DFT results

Crystal	Space group	System	Method	Remark	Result	measured
NbW2	I4/mmm	neutral W-on-Nb antisite, 27-atom cell, W-rich	PBE	-	E$_{form}$ -0.13 eV	-
ZrSiC2	P63mc	neutral C vacancy (4-fold site), 32-atom cell	PBEsol	doubtful: the moment doesn't fit the electron count, so bands are partly filled on this k-mesh	total magnetic moment per cell 0.561 Bohr magnetons; largest local spin magnetic moment μ$_{spin}$ 0.043 Bohr magnetons	-
trigonal C6 Hf5 Nb1	P-3m1	tantalum on the niobium site (TaNb), 1 in 4	PBEsol	-	ΔE$_{sub}$ -0.20 eV	-
orthorhombic Mg1 Sb2 Si1	Pna2$_1$	-	PBE+D3(BJ)	-	formation energy per atom 0.04 eV atom⁻¹	-
WC-type NbN	P-6m2	(11-20) surface, 8.9 Å film	vdW-DF	-	work function Φ 3.75 eV	NbN (phase not stated): work function = 3.92 eV
NaLiNb2O6	R3	neutral Li interstitial, 40-atom cell, from the pure elements	BLYP	doubtful: it includes the strain energy of another functional's geometry	E$_{form}$ -0.66 eV	-
tetragonal Pd2 Si1	I4/mmm	gold on the palladium site (AuPd), under +1.5% of biaxial strain in the (001) plane, 1 in 16	MS2	-	density of states N(E) averaged over approximately E$_F$ ± 0.4 eV 0.433 states/eV per atom	-
monoclinic Ti1 W2	C2/m	(100) slab, 7.8 Å film	PBE	-	work function Φ 3.68 eV	-
Ru8Ge2BP	I4mm	-	revTPSS	doubtful: it includes the strain energy of another functional's geometry	formation energy per atom 0.02 eV atom⁻¹	-
monoclinic La1 O3 Sc1	P2$_1$/m	-	r²SCAN	-	electron band mass 0.80 m_e	-
4H-SnS$_2$	-	2D slab, 3 layers	PBE+D3(BJ)	-	electron band mass 0.36 m_e	-
TiSn2S6	C2/m	sheet, 1 layer	PBE+D3(BJ)	-	ionization energy 6.37 eV	-
trigonal ordered Mg$_{0.5}$Zn$_{0.5}$O	P3m1	(11-20) slab, 9.8 Å film	PBEsol	-	ionization energy 5.76 eV	-
CdV2O6	C2/m	(010) surface, 3.6 Å film	r²SCAN	-	electron affinity χ 4.71 eV	-
orthorhombic Mn1 Si2 W1	Amm2	-	PBE	-	density of states N(E) averaged over approximately E$_F$ ± 0.2 eV 0.646 states/eV per atom; average Fermi velocity 2.576 10⁵ m/s	-
monoclinic HfO$_2$	-	(010) slab, 7.7 Å film	PBEsol	doubtful: it includes the strain energy of another functional's geometry	γ$_{surf}$ 2.78 J m⁻²	-
rhombohedral Mg1 Sb2 Zr1	R-3m	(11-20) slab, 4.0 Å film	PET-MAD-S 1.6 (machine-learned potential)	-	γ$_{surf}$ 0.64 J m⁻²	-
wurtzite GaSb	-	(11-20) slab, 6.5 Å film	PET-OMat-S+D3(BJ) (machine-learned potential)	-	γ$_{surf}$ 0.63 J m⁻²	-
fcc Ir	Fm-3m	(001) slab, 13.4 Å film	PBEsol	-	density of states N(E) averaged over approximately E$_F$ ± 0.2 eV 1.082 states/eV per atom	-
alpha-GeSe	Pnma	sheet, 2 layers	rev-vdW-DF2	-	average nearest-neighbour interatomic distance 2.559 Å; vertical distance between the top and bottom atoms 8.146 Å; average spacing between neighboring layers 5.547 Å	-
SnGe	F-43m	(110) surface, 8.8 Å film, hydrogen-capped	RPBE	-	ionization energy 4.45 eV	-
TiNbSi4	Pmma	-	PW91	doubtful: the average over energy may be far from the value at the Fermi level itself, and can even change the other way	density of states N(E) averaged over approximately E$_F$ ± 0.4 eV 0.351 states/eV per atom	-
monoclinic Ga1 In3 S1 Se3	Cm	-	rev-vdW-DF2	-	formation energy per atom -0.51 eV atom⁻¹	-
trigonal Al2 Ga1 P3	P3m1	tin on the aluminum site (SnAl) (site 2 of 2), 1 in 8	PBE	-	ΔE$_{sub}$ 2.09 eV	-